DFT results

bare W(100), one impact of a neutral 8 eV He atom, incident along the normal, on a line that passes 1.36 Å from W at the top and 1.23 Å from W 1.5 Å below the top, slab at 0 K, depths below the host's highest atom, negative above it by r2SCAN molecular dynamics (remark: one trajectory, not a mean) => E_kin,slab(t = 0.7 fs) 0.00 eV, E_kin,slab(t = 4 fs) 0.00 eV, E_kin,slab(t = 7.3 fs) 0.00 eV, E_kin,slab(t = 10.8 fs) 0.00 eV, E_kin,slab(t = 14.6 fs) 0.01 eV, E_kin,slab(t = 19.1 fs) 0.07 eV